First-principles data

Task: estimate the r2SCAN result for monoclinic Ca2Ga3Sn (space group Cm, No. 8) (remark: metallic, and in good metals electrons carry most of the heat).
Answer: B/G 1.88, vl 4.22 km/s, transverse sound velocity 2.35 km/s, mean sound velocity vm 2.62 km/s, T_Debye 275 K and minimum lattice thermal conductivity κ_min 0.62 W m-1 K-1

Q: What does r2SCAN give for monoclinic Ba3Zn6Si4TeO20 (space group C2/m, No. 12)?
A: The B/G is 2.38, the vl is 5.84 km/s, the transverse sound velocity is 3.03 km/s, the mean sound velocity vm is 3.39 km/s, the T_Debye is 426 K and the minimum lattice thermal conductivity κ_min is 1.2 W m-1 K-1.

Task: estimate the r2SCAN result for rhombohedral Zr8C4ON3 (space group R-3m, No. 166) (remark: metallic, and in good metals electrons carry most of the heat).
Answer: B/G 1.43, vl 8.19 km/s, transverse sound velocity 4.93 km/s, mean sound velocity vm 5.45 km/s, T_Debye 698 K and minimum lattice thermal conductivity κ_min 1.9 W m-1 K-1

Q: What does r2SCAN give for NdEr3S6 (space group P21/m)?
A: The B/G is 2.08, the vl is 4.67 km/s, the transverse sound velocity is 2.53 km/s, the mean sound velocity vm is 2.82 km/s, the T_Debye is 295 K and the minimum lattice thermal conductivity κ_min is 0.67 W m-1 K-1.

Q: What does r2SCAN give for orthorhombic Ho2Pt (space group Pnma, No. 62) (remark: metallic, and in good metals electrons carry most of the heat)?
A: The B/G is 3.02, the vl is 3.07 km/s, the transverse sound velocity is 1.47 km/s, the mean sound velocity vm is 1.65 km/s, the T_Debye is 170 K and the minimum lattice thermal conductivity κ_min is 0.40 W m-1 K-1.

Task: estimate the r2SCAN result for tetragonal Mg2In8Sn (space group P4/mmm, No. 123) (remark: metallic, and in good metals electrons carry most of the heat).
Answer: B/G 5.11, vl 2.94 km/s, transverse sound velocity 1.16 km/s, mean sound velocity vm 1.31 km/s, T_Debye 132 K and minimum lattice thermal conductivity κ_min 0.34 W m-1 K-1

Q: What does r2SCAN give for tetragonal RuRh3Zn2 (space group P4/mmm, No. 123) (remark: metallic, and in good metals electrons carry most of the heat)?
A: The B/G is 2.23, the vl is 5.67 km/s, the transverse sound velocity is 3.01 km/s, the mean sound velocity vm is 3.36 km/s, the T_Debye is 421 K and the minimum lattice thermal conductivity κ_min is 1.2 W m-1 K-1.

Q: What does r2SCAN give for ErNi9In2 (space group P4/mbm) (remark: metallic, and in good metals electrons carry most of the heat)?
A: The B/G is 2.32, the vl is 5.10 km/s, the transverse sound velocity is 2.67 km/s, the mean sound velocity vm is 2.99 km/s, the T_Debye is 375 K and the minimum lattice thermal conductivity κ_min is 1.0 W m-1 K-1.

Task: estimate the r2SCAN result for tetragonal Ru4Al3Si (space group P4/mmm, No. 123) (remark: metallic, and in good metals electrons carry most of the heat).
Answer: B/G 1.88, vl 7.01 km/s, transverse sound velocity 3.91 km/s, mean sound velocity vm 4.35 km/s, T_Debye 551 K and minimum lattice thermal conductivity κ_min 1.5 W m-1 K-1

Task: estimate the r2SCAN result for monoclinic Ti3Ta2NbC6 (space group C2/m, No. 12) (remark: metallic, and in good metals electrons carry most of the heat).
Answer: B/G 1.34, vl 8.21 km/s, transverse sound velocity 5.02 km/s, mean sound velocity vm 5.54 km/s, T_Debye 749 K and minimum lattice thermal conductivity κ_min 2.1 W m-1 K-1

Q: What does r2SCAN give for Zr4N3 (space group C2/m) (remark: metallic, and in good metals electrons carry most of the heat)?
A: The B/G is 1.70, the vl is 7.35 km/s, the transverse sound velocity is 4.22 km/s, the mean sound velocity vm is 4.69 km/s, the T_Debye is 581 K and the minimum lattice thermal conductivity κ_min is 1.5 W m-1 K-1.

Task: estimate the r2SCAN result for B1 calcium sulfide.
Answer: B/G 1.42, vl 6.78 km/s, transverse sound velocity 4.09 km/s, mean sound velocity vm 4.52 km/s, T_Debye 472 K and minimum lattice thermal conductivity κ_min 1.0 W m-1 K-1

Task: estimate the r2SCAN result for tetragonal Pd4CuAu4 (space group I4/mmm, No. 139) (remark: metallic, and in good metals electrons carry most of the heat).
Answer: B/G 4.38, vl 3.84 km/s, transverse sound velocity 1.61 km/s, mean sound velocity vm 1.82 km/s, T_Debye 216 K and minimum lattice thermal conductivity κ_min 0.63 W m-1 K-1

Task: estimate the r2SCAN result for tetragonal Fe3Rh4Si (space group I4/mmm, No. 139) (remark: metallic, and in good metals electrons carry most of the heat).
Answer: B/G 2.49, vl 5.93 km/s, transverse sound velocity 3.03 km/s, mean sound velocity vm 3.40 km/s, T_Debye 429 K and minimum lattice thermal conductivity κ_min 1.2 W m-1 K-1

Task: estimate the r²SCAN+rVV10 result for triclinic C10H8BrN3O2 (space group P-1, No. 2).
Answer: B/G 2.31, vl 3.30 km/s, transverse sound velocity 1.73 km/s, mean sound velocity vm 1.93 km/s, T_Debye 265 K and minimum lattice thermal conductivity κ_min 0.80 W m-1 K-1

Q: What does r²SCAN+U+rVV10 give for triclinic MnMo2O8 (space group P-1, No. 2)?
A: The B/G is 1.26, the vl is 4.48 km/s, the transverse sound velocity is 2.78 km/s, the mean sound velocity vm is 3.07 km/s, the T_Debye is 393 K and the minimum lattice thermal conductivity κ_min is 1.0 W m-1 K-1.

Q: What does r2SCAN give for monoclinic RhP3O9 (space group Cc, No. 9)?
A: The B/G is 1.57, the vl is 6.19 km/s, the transverse sound velocity is 3.64 km/s, the mean sound velocity vm is 4.03 km/s, the T_Debye is 521 K and the minimum lattice thermal conductivity κ_min is 1.4 W m-1 K-1.

Q: What does r2SCAN give for tetragonal LaIr2GeP (space group P4/nmm, No. 129) (remark: metallic, and in good metals electrons carry most of the heat)?
A: The B/G is 2.43, the vl is 4.84 km/s, the transverse sound velocity is 2.50 km/s, the mean sound velocity vm is 2.79 km/s, the T_Debye is 320 K and the minimum lattice thermal conductivity κ_min is 0.81 W m-1 K-1.

Q: What does r2SCAN give for TiAu5Zn4 (space group Pmmm) (remark: metallic, and in good metals electrons carry most of the heat)?
A: The B/G is 5.18, the vl is 3.58 km/s, the transverse sound velocity is 1.40 km/s, the mean sound velocity vm is 1.59 km/s, the T_Debye is 188 K and the minimum lattice thermal conductivity κ_min is 0.56 W m-1 K-1.

Q: What does r2SCAN give for TiFeNiIr (space group Pmmm) (remark: metallic, and in good metals electrons carry most of the heat)?
A: The B/G is 2.26, the vl is 5.45 km/s, the transverse sound velocity is 2.88 km/s, the mean sound velocity vm is 3.21 km/s, the T_Debye is 408 K and the minimum lattice thermal conductivity κ_min is 1.1 W m-1 K-1.

Q: What does r2SCAN give for trigonal Mg2In7 (space group P-31m, No. 162) (remark: metallic, and in good metals electrons carry most of the heat)?
A: The B/G is 5.68, the vl is 2.64 km/s, the transverse sound velocity is 0.99 km/s, the mean sound velocity vm is 1.13 km/s, the T_Debye is 115 K and the minimum lattice thermal conductivity κ_min is 0.30 W m-1 K-1.

Q: What does r2SCAN give for hexagonal SrRh6B4 (space group P6/mmm, No. 191) (remark: metallic, and in good metals electrons carry most of the heat)?
A: The B/G is 2.08, the vl is 6.29 km/s, the transverse sound velocity is 3.41 km/s, the mean sound velocity vm is 3.80 km/s, the T_Debye is 469 K and the minimum lattice thermal conductivity κ_min is 1.3 W m-1 K-1.

Task: estimate the r2SCAN result for monoclinic CaY4S7 (space group Cm, No. 8).
Answer: B/G 2.08, vl 5.73 km/s, transverse sound velocity 3.10 km/s, mean sound velocity vm 3.46 km/s, T_Debye 361 K and minimum lattice thermal conductivity κ_min 0.82 W m-1 K-1

Task: estimate the r2SCAN result for tetragonal NbAu4Zn3 (space group P4/mmm, No. 123) (remark: metallic, and in good metals electrons carry most of the heat).
Answer: B/G 4.12, vl 3.75 km/s, transverse sound velocity 1.61 km/s, mean sound velocity vm 1.82 km/s, T_Debye 214 K and minimum lattice thermal conductivity κ_min 0.61 W m-1 K-1

Q: What does r2SCAN give for tetragonal Sr2CaRh4Sb3 (space group P-4m2, No. 115) (remark: metallic, and in good metals electrons carry most of the heat)?
A: The B/G is 3.09, the vl is 4.23 km/s, the transverse sound velocity is 2.01 km/s, the mean sound velocity vm is 2.26 km/s, the T_Debye is 239 K and the minimum lattice thermal conductivity κ_min is 0.58 W m-1 K-1.

Task: estimate the r2SCAN result for orthorhombic Co5RhAl6 (space group Cmmm, No. 65) (remark: metallic, and in good metals electrons carry most of the heat).
Answer: B/G 1.38, vl 7.27 km/s, transverse sound velocity 4.41 km/s, mean sound velocity vm 4.87 km/s, T_Debye 638 K and minimum lattice thermal conductivity κ_min 1.7 W m-1 K-1

Q: What does r2SCAN give for Ba2La2O5 (space group Pnma)?
A: The B/G is 2.58, the vl is 4.26 km/s, the transverse sound velocity is 2.15 km/s, the mean sound velocity vm is 2.41 km/s, the T_Debye is 261 K and the minimum lattice thermal conductivity κ_min is 0.63 W m-1 K-1.

Task: estimate the r2SCAN result for tetragonal MgZn2F6 (space group P42/mnm, No. 136).
Answer: B/G 2.65, vl 6.22 km/s, transverse sound velocity 3.12 km/s, mean sound velocity vm 3.49 km/s, T_Debye 464 K and minimum lattice thermal conductivity κ_min 1.4 W m-1 K-1

Q: What does r2SCAN give for tetragonal Ba2Zn3Ga5 (space group P-4m2, No. 115) (remark: metallic, and in good metals electrons carry most of the heat)?
A: The B/G is 1.77, the vl is 3.86 km/s, the transverse sound velocity is 2.19 km/s, the mean sound velocity vm is 2.44 km/s, the T_Debye is 259 K and the minimum lattice thermal conductivity κ_min is 0.58 W m-1 K-1.

Task: estimate the r2SCAN result for monoclinic CoRuIr3 (space group C2/m, No. 12) (remark: metallic, and in good metals electrons carry most of the heat).
Answer: B/G 2.02, vl 5.45 km/s, transverse sound velocity 2.98 km/s, mean sound velocity vm 3.32 km/s, T_Debye 415 K and minimum lattice thermal conductivity κ_min 1.1 W m-1 K-1

Task: estimate the r2SCAN result for orthorhombic Cu2SiS3 (space group Cmc21, No. 36).
Answer: B/G 2.22, vl 5.95 km/s, transverse sound velocity 3.16 km/s, mean sound velocity vm 3.53 km/s, T_Debye 405 K and minimum lattice thermal conductivity κ_min 1.0 W m-1 K-1

Task: estimate the r2SCAN result for LiDyO2 (space group Pnma).
Answer: B/G 1.99, vl 5.66 km/s, transverse sound velocity 3.11 km/s, mean sound velocity vm 3.46 km/s, T_Debye 446 K and minimum lattice thermal conductivity κ_min 1.2 W m-1 K-1